According to PBE, a neutral vacancy on the Si sublattice (VSi) (site 1 of 4) in SnGeSi4N8 (Pm, #6) (28-atom supercell, elemental reference states) has a defect formation energy of 10.70 eV. According to PET-OMat-S+D3(BJ) (machine-learned potential), ZrSnS4 (P2/m) has a volume of 22.3 Å³/atom. At the MACE-MPA-0 (machine-learned potential) level, a neutral O interstitial in rock-salt TiN (Fm-3m) (32-atom cell, N-rich) shows a defect formation energy of 1.68 eV. According to SevenNet-0 (machine-learned potential), ScTaGa2As2 (F222, #22) has an energy of formation of -0.42 eV/atom. At the PW91 level, a PbS(10-10) slab (P6_3mc, #186) (10.7-Å-thick slab) shows an electron affinity of 4.19 eV. As measured, PbS (Fm-3m) has an electron affinity of 4.6 eV (300 K). According to PBE+D3, a Cu3Al4(100) slab (C2/m, #12) (8.8-Å-thick slab) has a work function of 4.29 eV. According to PBE, the (010) surface of PtNiGe2 (Pmc21) (11.9 Å film) has a work function of 4.67 eV. At the PBEsol+D3 level, a Ga3P2As(100) slab (Imm2, #44) (3.9-Å-thick slab) shows a calculated band gap of 1.76 eV. According to PBE+D3(BJ), AlIn2GaAs2Sb2 (Pmm2, #25) (remark: doubtful: it includes the strain energy of another functional's geometry) has an energy of formation of -0.13 eV/atom. According to PBE, Fe2PtPdNi8 (Pm) has a density of states within about 0.4 eV of the Fermi level of 1.086 states/eV per atom, a spin polarisation near the Fermi level of -55.79 % and a largest spin moment on one atom of 2.951 μB. At the PBE level, thortveitite-type In2Si2O7 shows a mean distance from Si to its 4 nearest neighbours of 1.643 Å. At the PBEsol level, a PtCu2(010) slab (P2_1/m, #11) (5.4-Å-thick slab) shows a work function of 4.91 eV. According to PET-OMat-S (machine-learned potential), a face-centered tetragonal In(110) slab (7.3-Å-thick slab) has a surface energy of 0.26 J/m2. Experiment gives In (I4/mmm) a mean surface energy of 0.674 J/m² (high temperature, near melting point). According to PBEsol, hcp Rh (P63/mmc) has a lattice constant a of 2.695 Å, a lattice constant c of 4.347 Å, a density of 12.50 g/cm³, a mean distance to the nearest neighbour of 2.673 Å and a shortest distance between two atoms of 2.673 Å. In the lab, Rh (Fm-3m) shows a density of 12500 kg/m³ (293 K). At the PBEsol level, Cd substituting for Bi in K3BiO3 (P213) (1 in 4) shows a net spin moment of the cell of 1 μB and a largest spin moment on one atom of 0.213 μB. At the HSEsol level, a Ga dopant on a Sn site (GaSn) (site 2 of 2) in ZrTiSn2S8 (P3m1, #156) (1 in every 6 substituted) (remark: doubtful) shows a net spin moment of the cell of 0.500 μB and a largest spin moment on one atom of 0.070 μB.